wurtzite aluminium nitride (No. 186), Hg at the Al position (Hg_Al), charge +1, spin 1, about Cs symmetry, nucleus: Al with 4 N at 1.88 to 1.90 Å, 1.9 Å from the atom with the most spin | PBEsol on HSE06 geometries (remark: the isotropic part lacks core polarization) | ²⁷Al isotropic hyperfine coupling constant -6.00 MHz | ²⁷Al dipolar hyperfine coupling b (A∥ = a_iso + 2b) 0.43 MHz